According to r2SCAN+rVV10, IrBa2S (space group #11) has a bare Drude plasma energy of 1.68 eV, a minimum principal-axis bare plasma energy ħω_p,min of 0.45 eV, a lowest plasmon excitation energy of 11.27 eV, a solar absorptance αs (opaque) of 68 %, a daylight transmission at 10 nm thickness of 48 % and a hyperbolic spectral bandwidth Δ(ħω) of 0.45 eV. At the r²SCAN level, Sr2ZnGa2 (space group C2/m) shows a bare Drude plasma energy of 2.82 eV, a minimum principal-axis bare plasma energy ħω_p,min of 2.32 eV, a lowest plasmon excitation energy of 11.54 eV, a plasmonic quality factor −ε1/ε2 at 633 nm of 0.07, a solar absorptance αs (opaque) of 45 % and a daylight transmission at 10 nm thickness of 30 %. At the r²SCAN level, AlV3H3 (space group #223) shows a bare Drude plasma energy of 3.97 eV, a lowest plasmon excitation energy of 19.96 eV, a solar absorptance αs (opaque) of 41 %, a daylight transmission at 10 nm thickness of 14 % and a ⟨ε2^inter⟩ (800–2500 nm) of 27. According to r²SCAN, Rh2SrSi2 (space group #70) has a bare Drude plasma energy of 2.55 eV, a minimum principal-axis bare plasma energy ħω_p,min of 1.51 eV, a lowest plasmon excitation energy of 15.40 eV, a plasmonic quality factor −ε1/ε2 at 633 nm of 0.06, a solar absorptance αs (opaque) of 50 % and a daylight transmission at 10 nm thickness of 44 %. According to r²SCAN, ScLa3Si2 (space group #71) has a bare Drude plasma energy of 2.31 eV, a minimum principal-axis bare plasma energy ħω_p,min of 1.78 eV, a lowest plasmon excitation energy of 13.04 eV, a solar absorptance αs (opaque) of 48 %, a daylight transmission at 10 nm thickness of 29 % and a hyperbolic spectral bandwidth Δ(ħω) of 0.00 eV. At the r2SCAN+rVV10 level, In2CuSe4 (space group #82) shows a bare Drude plasma energy of 2.59 eV, a lowest plasmon excitation energy of 1.24 eV, a width of the transparency window above the plasmon of 0.00 eV, a solar absorptance αs (opaque) of 71 %, a daylight transmission at 10 nm thickness of 82 % and a hyperbolic spectral bandwidth Δ(ħω) of 0.00 eV. According to r²SCAN, IrTa4 (space group #87) has a bare Drude plasma energy of 4.96 eV, a minimum principal-axis bare plasma energy ħω_p,min of 4.85 eV, a lowest plasmon excitation energy of 22.84 eV, a plasmonic quality factor −ε1/ε2 at 633 nm of 0.18, a solar absorptance αs (opaque) of 34 % and a daylight transmission at 10 nm thickness of 17 %. At the r²SCAN level, InSr4P (space group #123) shows a bare Drude plasma energy of 1.65 eV, a minimum principal-axis bare plasma energy ħω_p,min of 1.51 eV, a lowest plasmon excitation energy of 5.84 eV, a solar absorptance αs (opaque) of 68 %, a daylight transmission at 10 nm thickness of 50 % and a hyperbolic spectral bandwidth Δ(ħω) of 0.00 eV. According to r²SCAN, HfSrAs2 (space group #166) has a bare Drude plasma energy of 1.74 eV, a minimum principal-axis bare plasma energy ħω_p,min of 1.46 eV, a lowest plasmon excitation energy of 15.18 eV, a solar absorptance αs (opaque) of 59 %, a daylight transmission at 10 nm thickness of 36 % and a hyperbolic spectral bandwidth Δ(ħω) of 0.00 eV. According to r²SCAN, Cu2Mg2CaSi2 (space group #166) has a bare Drude plasma energy of 4.04 eV, a minimum principal-axis bare plasma energy ħω_p,min of 3.08 eV, a lowest plasmon excitation energy of 1.04 eV, a width of the transparency window above the plasmon of 0.00 eV, a solar absorptance αs (opaque) of 54 % and a daylight transmission at 10 nm thickness of 31 %. At the r²SCAN level, ZnNi2Nb (space group #123) shows a bare Drude plasma energy of 5.38 eV, a minimum principal-axis bare plasma energy ħω_p,min of 4.69 eV, a lowest plasmon excitation energy of 14.55 eV, a plasmonic quality factor −ε1/ε2 at 633 nm of 0.39, a solar absorptance αs (opaque) of 36 % and a daylight transmission at 10 nm thickness of 26 %. According to r²SCAN, Ga3Rh2Mg (space group #65) has a bare Drude plasma energy of 5.92 eV, a minimum principal-axis bare plasma energy ħω_p,min of 5.32 eV, a lowest plasmon excitation energy of 14.36 eV, a plasmonic quality factor −ε1/ε2 at 633 nm of 0.69, a solar absorptance αs (opaque) of 40 % and a daylight transmission at 10 nm thickness of 57 %. At the r2SCAN+rVV10 level, In3Te (space group #166) shows a bare Drude plasma energy of 6.16 eV, a minimum principal-axis bare plasma energy ħω_p,min of 6.07 eV, a lowest plasmon excitation energy of 12.45 eV, a plasmonic quality factor −ε1/ε2 at 633 nm of 0.56, a solar absorptance αs (opaque) of 29 % and a daylight transmission at 10 nm thickness of 16 %. At the r²SCAN level, Sc2PTe (space group #194) shows a bare Drude plasma energy of 3.35 eV, a minimum principal-axis bare plasma energy ħω_p,min of 0.96 eV, a lowest plasmon excitation energy of 17.21 eV, an onset of interband transitions of 0.74 eV, a solar absorptance αs (opaque) of 59 % and a daylight transmission at 10 nm thickness of 38 %. According to r²SCAN, Al2GaAg3 (space group #11) has a bare Drude plasma energy of 5.62 eV, a minimum principal-axis bare plasma energy ħω_p,min of 5.03 eV, a lowest plasmon excitation energy of 11.48 eV, a plasmonic quality factor −ε1/ε2 at 633 nm of 0.45, a solar absorptance αs (opaque) of 25 % and a daylight transmission at 10 nm thickness of 14 %. According to r2SCAN+rVV10, Cs3AuPo (space group P63/m) has a bare Drude plasma energy of 2.04 eV, a minimum principal-axis bare plasma energy ħω_p,min of 0.64 eV, a lowest plasmon excitation energy of 1.67 eV, a width of the transparency window above the plasmon of 0.60 eV, a solar absorptance αs (opaque) of 75 % and a daylight transmission at 10 nm thickness of 86 %. According to r²SCAN, Ni2HfYP2 (space group #194) has a bare Drude plasma energy of 3.86 eV, a minimum principal-axis bare plasma energy ħω_p,min of 3.20 eV, a lowest plasmon excitation energy of 18.32 eV, a solar absorptance αs (opaque) of 54 %, a daylight transmission at 10 nm thickness of 44 % and a hyperbolic spectral bandwidth Δ(ħω) of 0.00 eV. At the r²SCAN level, La3Rh4Ga4 (space group C2/m) shows a bare Drude plasma energy of 3.53 eV, a minimum principal-axis bare plasma energy ħω_p,min of 2.47 eV, a lowest plasmon excitation energy of 12.88 eV, a plasmonic quality factor −ε1/ε2 at 633 nm of 0.11, a solar absorptance αs (opaque) of 39 % and a daylight transmission at 10 nm thickness of 24 %. According to r²SCAN, Cd4Ag2Na (space group #139) has a bare Drude plasma energy of 6.35 eV, a minimum principal-axis bare plasma energy ħω_p,min of 5.71 eV, a lowest plasmon excitation energy of 7.73 eV, a plasmonic quality factor −ε1/ε2 at 633 nm of 1.6, a solar absorptance αs (opaque) of 20 % and a daylight transmission at 10 nm thickness of 28 %. According to r²SCAN, ZnPt6Y (space group #123) has a bare Drude plasma energy of 4.65 eV, a minimum principal-axis bare plasma energy ħω_p,min of 4.22 eV, a solar absorptance αs (opaque) of 39 %, a daylight transmission at 10 nm thickness of 15 %, a hyperbolic spectral bandwidth Δ(ħω) of 0.00 eV and a ⟨ε2^inter⟩ (800–2500 nm) of 38. According to r²SCAN, Ni2FeNb (space group #139) has a bare Drude plasma energy of 4.54 eV, a minimum principal-axis bare plasma energy ħω_p,min of 3.94 eV, a lowest plasmon excitation energy of 15.37 eV, a solar absorptance αs (opaque) of 42 %, a daylight transmission at 10 nm thickness of 14 % and a hyperbolic spectral bandwidth Δ(ħω) of 0.00 eV. According to r²SCAN, Zr5AgIn3 (space group P63/mcm) has a bare Drude plasma energy of 2.84 eV, a minimum principal-axis bare plasma energy ħω_p,min of 2.10 eV, a lowest plasmon excitation energy of 14.71 eV, a plasmonic quality factor −ε1/ε2 at 633 nm of 0.13, a solar absorptance αs (opaque) of 46 % and a daylight transmission at 10 nm thickness of 32 %. According to r²SCAN, Ba2AuGe (space group P21/m) has a bare Drude plasma energy of 2.24 eV, a minimum principal-axis bare plasma energy ħω_p,min of 1.50 eV, a lowest plasmon excitation energy of 9.47 eV, a solar absorptance αs (opaque) of 56 %, a daylight transmission at 10 nm thickness of 39 % and a hyperbolic spectral bandwidth Δ(ħω) of 0.04 eV. At the r²SCAN level, GaZn3Mg2 (space group #8) shows a bare Drude plasma energy of 7.32 eV, a minimum principal-axis bare plasma energy ħω_p,min of 7.07 eV, a lowest plasmon excitation energy of 12.64 eV, a plasmonic quality factor −ε1/ε2 at 633 nm of 0.14, a solar absorptance αs (opaque) of 26 % and a daylight transmission at 10 nm thickness of 9 %. At the r²SCAN level, In2Sc6C (space group #225) shows a bare Drude plasma energy of 2.13 eV, a lowest plasmon excitation energy of 13.67 eV, a plasmonic quality factor −ε1/ε2 at 633 nm of 0.11, a solar absorptance αs (opaque) of 51 %, a daylight transmission at 10 nm thickness of 34 % and a ⟨ε2^inter⟩ (800–2500 nm) of 23. At the r²SCAN level, Au5Sr3 (space group #63) shows a bare Drude plasma energy of 3.15 eV, a minimum principal-axis bare plasma energy ħω_p,min of 2.56 eV, a plasmonic quality factor −ε1/ε2 at 633 nm of 0.05, a solar absorptance αs (opaque) of 45 %, a daylight transmission at 10 nm thickness of 36 % and a hyperbolic spectral bandwidth Δ(ħω) of 0.00 eV. At the r²SCAN level, Al4Rh5Ni (space group #123) shows a bare Drude plasma energy of 3.85 eV, a minimum principal-axis bare plasma energy ħω_p,min of 3.37 eV, a lowest plasmon excitation energy of 19.71 eV, a plasmonic quality factor −ε1/ε2 at 633 nm of 0.01, a solar absorptance αs (opaque) of 44 % and a daylight transmission at 10 nm thickness of 21 %. According to r2SCAN+rVV10, SrTeSe2 (space group #6) has a bare Drude plasma energy of 5.12 eV, a minimum principal-axis bare plasma energy ħω_p,min of 0.34 eV, a lowest plasmon excitation energy of 15.19 eV, an onset of interband transitions of 0.34 eV, a plasmonic quality factor −ε1/ε2 at 633 nm of 0.15 and a solar absorptance αs (opaque) of 51 %. According to r²SCAN, Ga5Mg (space group #65) has a bare Drude plasma energy of 9.54 eV, a minimum principal-axis bare plasma energy ħω_p,min of 8.87 eV, a lowest plasmon excitation energy of 13.67 eV, a plasmonic quality factor −ε1/ε2 at 633 nm of 2.5, a solar absorptance αs (opaque) of 10 % and a daylight transmission at 10 nm thickness of 9 %. According to r²SCAN, Ga8AuMg2 (space group #123) has a bare Drude plasma energy of 7.58 eV, a minimum principal-axis bare plasma energy ħω_p,min of 6.87 eV, a lowest plasmon excitation energy of 13.86 eV, a plasmonic quality factor −ε1/ε2 at 633 nm of 1.2, a solar absorptance αs (opaque) of 16 % and a daylight transmission at 10 nm thickness of 11 %. According to r²SCAN, Pm2Pr3CeN6 (space group #12) has a bare Drude plasma energy of 2.86 eV, a minimum principal-axis bare plasma energy ħω_p,min of 2.77 eV, a lowest plasmon excitation energy of 12.34 eV, a solar absorptance αs (opaque) of 69 %, a daylight transmission at 10 nm thickness of 56 % and a hyperbolic spectral bandwidth Δ(ħω) of 0.00 eV. At the r²SCAN level, Al4Mg8Ca (space group #139) shows a bare Drude plasma energy of 5.13 eV, a minimum principal-axis bare plasma energy ħω_p,min of 4.46 eV, a lowest plasmon excitation energy of 12.01 eV, a plasmonic quality factor −ε1/ε2 at 633 nm of 1.2, a solar absorptance αs (opaque) of 20 % and a daylight transmission at 10 nm thickness of 18 %.